Calculated properties

At the HSE06//r2SCAN+rVV10 level, the removal of one surface atom as GaF3(g) on OH/H-terminated GaN(10-10) (OH on every top Ga, H on every top N) with 6.1 HF nm⁻² adsorbed (cell area 0.99 nm²) (remark: not checked against measurements; a rebuilt layer, which a real surface needn't reach; an upper bound) shows an E_removal (easiest site found, any ligands from the surface) of 5.35 eV.

According to r2SCAN on HSE06 geometries, the Al-C pair (Al_Hf–C_O) in HfZrO4 (Pc) (polar orthorhombic phase, Hf and Zr in alternate (001) planes, charge 0, spin 1/2, on the O site with 2 Hf and 1 Zr at a mean 2.11 Å, about C1 symmetry, nucleus: Zr with 7 O at 2.03 to 2.78 Å and 1 C at 2.31 Å, 2.31 Å from the atom with the most spin) has a quadrupolar coupling constant of ⁹¹Zr of 23.5 MHz and a spin density integrated over the atom's Voronoi cell of -0.002 electrons.

According to HSE06 hybrid DFT, a H interstitial defect in zinc-blende ZnS (M_tot = 0 μ_B at q = +1, M_tot = 1 μ_B at q = 0) (remark: a lower electronic state was found; one charge is never the lowest (negative U); such values missed their lab check) has an E(q = +1, Req of q = 0) − E(q = +1, Req of q = +1) of 3.12 eV.

At the PBEsol on r2SCAN geometries level, a Pt interstitial defect in Ta2N (P-31m) (remark: not checked against measurements) shows a solution energy of Pt relative to bulk Pt of 5.71 eV.

According to r2SCAN molecular dynamics, one impact of a neutral 25 eV He atom on pristine W(100) (normally incident, aimed 1.45 Å from a top-layer W atom and 1.35 Å from one 1.5 Å deep, substrate temperature 0 K, depths relative to the highest substrate atom, negative above it) (remark: the total energy wasn't well conserved; one trajectory, not a mean) has a PE gain (t = 409.5 fs) of 13.94 eV.

According to r2SCAN on HSE06 geometries, the Lu-W pair (Lu_Hf–W_Hf) in baddeleyite-type HfO2 (charge 0, spin 1/2, about C1 symmetry, nucleus: Lu with 7 O at 2.14 to 2.33 Å, part of the defect, 3.3 Å from the atom with the most spin) (remark: the isotropic part lacks core polarization) has an isotropic ¹⁷⁵Lu hyperfine coupling a of 30.3 MHz and an anisotropic ¹⁷⁵Lu hyperfine constant b (A∥ = a + 2b) of 1.38 MHz.

According to LAK on r2SCAN geometries, MgZnO2 (Pmc21) with In on 12.5% of the Mg sites (2.6×10²¹ cm⁻³) (ordered alloy, periodic array of neutral dopants, at the undoped r2SCAN lattice, no spin-orbit coupling) (remark: the same calculation in HSE06 missed its lab check) has an electron optical effective mass of 0.664 m₀ and an unscreened free-carrier plasma energy of 2.35 eV.

At the r2SCAN meta-GGA level, a Si vacancy near the Si4O5N2/Si(001) interface (d = 7.7 Å into Si from interface 1, 4 bonded Si neighbours) (remark: one site in one model; a broken-symmetry spin state; the same calculation in HSE06 missed its lab check) shows an effective correlation energy U_eff at charge state -1 of 0.31 eV.

According to PBEsol on r2SCAN+rVV10 geometries, (001)-oriented polar orthorhombic Hf0.5Zr0.5O2 (space group Pca2_1) between short-circuited (110)-oriented molybdenum electrodes (8 cation planes thick, ordered alloy, bcc Mo strained to fit the film, abrupt single-domain model, polarization counted from cubic fluorite, with Ti in place of all the outermost cations at its top interface, at the top electrode) (remark: the same calculation in r2SCAN+rVV10 missed its lab check; includes any change in the interface's bonding) has an electron barrier change ΔΦn upon polarization switching (away from the electrode minus toward it) of -0.89 eV.

According to HSE06 ΔSCF on r2SCAN+rVV10 geometries, a Si atom (in C4H12NO3Si; bonded to H, O and N, and to O of the surface) of the adsorbed product of the step O-SiH2(NEt2)* + O3 → O-SiH(NEt2)(OOOH)* (earlier: SiH2(NEt2)2 binds at O-H and loses NEt2 as HNEt2) on (101) face of alpha-cristobalite SiO2 carrying 4.9 hydroxyls per square nanometre as single silanols (adsorbed at an areal density of 0.61/nm²) (remark: not checked against measurements; the product may have lower forms) has a shift in Si 2p3/2 binding energy from Si bonded to 2 H and 2 N in gas-phase SiH2(NEt2)2 of 1.81 eV.

At the DD-PBE0 on HSE06 geometries level, a Zn-on-La substitution in A-La2O3 (charge +1, spin 1, about Cs symmetry, nucleus: La with 7 O at 2.34 to 2.77 Å, 2.76 Å from the atom with the most spin) (remark: a lower, rearranged state exists) shows a spin density integrated over the atom's Voronoi cell of -0.010 electrons.

According to harmonic transition-state theory on r2SCAN+rVV10//rev-vdW-DF2, the reaction Ru(CH3NC(CH3)NCH2)(Me-amd)* → Ru(Me-amd)* + CH3NC(CH3)NCH2* on Ru(10-15) (Me-amd: N,N'-dimethylacetamidinate) (remark: the same calculation in rev-vdW-DF2 missed its lab check on barriers) has a log₁₀ of the forward rate constant kf (s⁻¹) at 200 °C of 10.6, a log₁₀ of the forward rate constant kf (s⁻¹) at 300 °C of 10.9, a log₁₀ of the forward rate constant kf (s⁻¹) at 400 °C of 11.2 and a log10 of the reverse rate constant in s⁻¹ at 300 °C, per site at unit coverages of 6.6.

According to r2SCAN+rVV10, the band of the bend of OH bonded to two Al (the 3rd highest in wavenumber of 4 such; one mode per cell) at the reacting site after the step O-H* + Si(nPr)Cl3 → O-Si(nPr)Cl2* + HCl on hydroxylated α-Al2O3(0001), with 15.3 bridging OH per nm² (1.4 nm² cell) (remark: such values missed their lab check in r2SCAN+rVV10; the product may have lower forms) has a harm. freq. of 825 cm^-1 and a harmonic wavenumber after deuteration (H → D) of 666 cm^-1.

According to r2SCAN-D4/SMD//B3LYP-D4 with 12 explicit outer waters, the aqueous equilibrium [Cu(H2O)6]²⁺ + C5H10NO2S⁻ ⇌ [Cu(C5H10NO2S)(H2O)3]⁺ + 3 H2O (ligand, in any protonation state: L-methioninate) (remark: the same calculation in ωB97M-V/SMD missed its lab check; the method's mean absolute error on like measurements is 2.9 log units) has a log₁₀ K_bind (25 °C) of 12.4.

At the RPBE//rev-vdW-DF2 level, the elementary step CH3NCH* → CH3N* + CH* over Al/Cu-terminated CuAl2(101) (θ phase) (remark: not checked against measurements) shows a reaction energy for separately adsorbed reactants and products of -0.09 eV.

At the rev-vdW-DF2 level, the reaction HBr* → Br* + H* on Al-terminated γ-TiAl(110) precovered with 7.3 Br per nm² (A = 1.37 nm²) (remark: not checked against measurements; the surface itself rearranges; an adsorbed state may be short-lived; the layer has a lower arrangement that the search missed; may include a further rebuilding of the surface) shows a reaction energy for separately adsorbed reactants and products of -1.89 eV.

According to ωB97M-V//ωB97X-D3(BJ), the reactant complex of the gas-phase protolysis Rh(EtCp)(cod) + HCl → Rh(cod)Cl + EtCpH (singlet; EtCpH: 1-ethylcyclopentadiene, cod: 1,5-cyclooctadiene) (remark: not checked against measurements) has a ΔH(298 K) relative to separated reactants of -28.8 kJ/mol.

At the DD-r2SCAN + one-dimensional multiphonon theory with HSE06 coupling level, Mg on Si's site next to Si on N's site in beta-Si3N4 (P63/m) (on the N site with 3 Si neighbours at a mean 1.74 Å, net spin 0 μB at charge -1 and 1 μB at charge -2, in a metastable form at charge -1) (remark: depends on where the coupling is taken; such values missed their lab check badly, and real capture can be far faster) shows a σn (direct multiphonon, 300 K, q = -1) of 2.7e-20 cm².

According to r2SCAN meta-GGA, a Mo-on-Ge substitution in rutile GeO2 (M_tot = 0 μ_B at q = +2, M_tot = 1 μ_B at q = +1) has a configuration-coordinate difference ΔQ between the q = +2 and q = +1 equilibrium geometries of 1.95 amu^½ Å and a largest atomic displacement between the +2 and +1 charge states of 0.12 Å.

At the HSE06 hybrid DFT level, Re on Y's site in orthorhombic YF3 (Pnma) (remark: this charge state isn't settled) shows a d_min(Re–F), q = +1 of 1.95 Å, a Re displacement from the ideal lattice site, charge state +1 of 0.47 Å, a d_min(Re–F), q = 0 of 1.99 Å, a Re displacement from the ideal lattice site, charge state 0 of 0.61 Å, a d_min(Re–F), q = -1 of 2.35 Å and a Re displacement from the ideal lattice site, charge state -1 of 0.08 Å.

At the r2SCAN meta-GGA level, a freestanding 3.1 nm (111) film of Cu (Fm-3m) (15 atomic layers thick, top surface covered by an ordered oxygen overlayer at 9 atoms nm⁻²) (remark: magnetic here, unlike the bulk, perhaps spuriously) shows an adsorption height of O relative to the highest film atom of 1.01 Å and a shortest O–Cu adsorbate–substrate distance of 1.85 Å.

According to r2SCAN-D4//ωB97X-D3(BJ), electron-impact ion-pair formation from the gas-phase W(CO)5–pyridine adduct, giving W(CO)5⁻ and the pyridine radical cation with the electron scattered (py: pyridine) (remark: not checked against measurements) has a reaction threshold energy from thermochemistry at 0 K of 8.13 eV.

At the PBEsol on HSE06 geometries level, the Mg-Zr pair (Mg_Al–Zr_Al) in AlN (charge +1, spin 1/2, about Cs symmetry, nucleus: Al with 4 N at 1.89 to 1.90 Å, 2.85 Å from the atom with the most spin) (remark: rough, as it's sensitive to the k-mesh; the isotropic part lacks core polarization) shows an isotropic hyperfine parameter a for ²⁷Al of 3.77 MHz and a b(²⁷Al) = (A∥ − A_iso)/2 of 0.33 MHz.

According to r2SCAN+rVV10, the etch step (*Ge)SiF3 + HF(g) → *GeH + SiF4(g) (HF breaking the last Si-Ge back bond) on hydrogen-terminated germanium (111) with one Ge-H bond per top-layer atom (in-plane cell area of 1.25 nm²) (remark: not checked against measurements) has a pre-reaction adsorption energy (negative = favorable) of -0.25 eV, a reaction energy ΔEr (free reactants → free products) of -1.13 eV, a reaction energy from separated reactants to adsorbed products of -1.31 eV and an energy required to desorb the volatile reaction product of 0.18 eV.

According to r2SCAN ΔSCF on r2SCAN+rVV10 geometries, a C atom (in CHO2; bonded to H and 2 O) of reacted HCOOH (split into CHO2 (on In) and H (on O)) on OH-terminated bixbyite In2O3(111) with a bridging OH density of 3.4 nm⁻² (adsorbed at an areal density of 0.56/nm²) (remark: not checked against measurements; other products may be lower) has an initial-state C 1s binding-energy shift referenced to C with one H and 2 O neighbors in gas-phase HCOOH of -0.43 eV.

At the LDA on PBEsol geometries level, niobium atoms randomly occupying aluminum lattice sites in Al (Fm-3m) (12.0 defects per 100 lattice sites) shows a Fermi-level DOS per atom of 0.46 states/(eV atom).

According to ωB97X-D3(BJ), the product adduct in the gas-phase ligand-exchange reaction of HfF4 with SiH2I2 to give HfF3I and SiH2FI (multiplicity = 1) has a r_Hf–F (bond cleaved in the reaction) of 2.39 Å, a Hf-F MBO (bond broken on reaction) of 0.18, a r_Si–I (bond cleaved in the reaction) of 3.90 Å, a Si-I MBO (bond broken on reaction) of 0.00, a d(Hf–I) for the bond formed by the reaction of 2.70 Å and a Hf–I Mayer BO (bond made in the reaction) of 1.03.

At the r2SCAN+rVV10//rev-vdW-DF2 level, the reaction CCHCHCHCC* → CCCHCHCC* + H* on Ir(100) (remark: not checked against measurements) shows a reaction energy for separately adsorbed reactants and products of -0.48 eV.

At the DD-PBE0 level, N_O in a-InGaZnO4 (substitutional on O, original coordination Ga 1.92 Å / Zn 2.00 Å / Ga 2.11 Å / In 2.25 Å) (remark: a learned potential made the glass; not checked against measurements, and a related check on crystals missed; a single hole may be bound too weakly; one site in one model) shows a (0/+) CTL below the CBM of 1.03 eV and a (0/+) CTL above the VBM of 2.33 eV.

At the HSE06 hybrid DFT level, interstitial K in Dy2O3 (Ia-3) (remark: a lower state may be missing; the carriers may be the host's own; this method missed its lab check on levels) shows an emission linewidth at room temperature for hole capture by the 0 charge state of 0.64 eV.

At the HISS level, near-interfacial Ga_i defect in an a-Al2O3/a-InGaZn4O7 stack (on the amorphous Al2O3 side of interface 1 at 0.2 Å, 4 O neighbours in the +3 state and 3 O + 2 Zn in the +1 state) (remark: one site in one model; includes a wider rearrangement of the stack; the defect moves or rebonds away from this site; not converged with the cell's size; its depth differs with its charge; the same calculation in HSE06 missed its lab check) shows an Et − Ev (+3/+1), a-InGaZn4O7 of 3.02 eV.

According to PBEsol on r2SCAN geometries, vacancy-mediated migration of Au in IrO2 (P4_2/mnm) (Ir sublattice, paired with V_Ir, rich limits at the elemental references or the onset of spontaneous vacancy formation, other compounds not considered) (remark: the same calculation in r2SCAN missed its lab check; a structure wasn't relaxed in its final electronic state; diffusion in real samples may be far faster) has an activation energy of diffusion with equilibrium vacancies, Ir-rich of 7.28 eV and an activation energy of diffusion with equilibrium vacancies, O-rich of 4.63 eV.